Simulation summary

## Cu7Ge (Fm-3m), Sb_Ge, on 1 of 4 sublattice sites
r2SCAN results
lattice parameter a: 7.292 angstrom
average distance from the dopant site to its 12 nearest neighbors: 2.643 angstrom
per-atom volume change ΔV/V0: 2.063 %

## clinopyroxene MgGeO3 (C2/c), Sn substituting for Ge, 1 in 8
HSE06 results
lattice parameter a: 9.680 angstrom
cell length b: 8.990 angstrom
length of lattice vector c: 5.203 angstrom
average distance from the dopant site to its 4 nearest neighbors: 1.940 angstrom
per-atom volume change ΔV/V0: 1.751 %

## Cd2GeAs4 (Pnma), Mn_Ge, on 1 of 4 sublattice sites
r2SCAN results
lattice parameter a: 7.301 angstrom
cell length b: 7.513 angstrom
length of lattice vector c: 12.60 angstrom
average distance from the dopant site to its 4 nearest neighbors: 2.474 angstrom
per-atom volume change ΔV/V0: -0.472 %

## Y6AuAg5 (P2/m)
r2SCAN results
lattice parameter a: 5.115 angstrom
cell length b: 7.231 angstrom
length of lattice vector c: 8.072 angstrom

## Bi2OS2 (Cmc21)
r2SCAN results
lattice parameter a: 3.924 angstrom
cell length b: 15.40 angstrom
length of lattice vector c: 7.520 angstrom

## zincblende ZnTe, W_Zn, on 1 of 16 sublattice sites
HSE06 results
lattice parameter a: 6.150 angstrom
average distance from the dopant site to its 4 nearest neighbors: 2.646 angstrom
per-atom volume change ΔV/V0: 0.220 %

## SrAg6F8 (R-3), S_F (7-fold site), on 1 of 16 sublattice sites
PBEsol results
lattice parameter a: 9.256 angstrom
length of lattice vector c: 9.453 angstrom
average distance from the dopant site to its 7 nearest neighbors: 2.723 angstrom
per-atom volume change ΔV/V0: 2.112 %

## La8FeGa2 (P-1)
r2SCAN results
lattice parameter a: 5.436 angstrom
cell length b: 6.783 angstrom
length of lattice vector c: 9.666 angstrom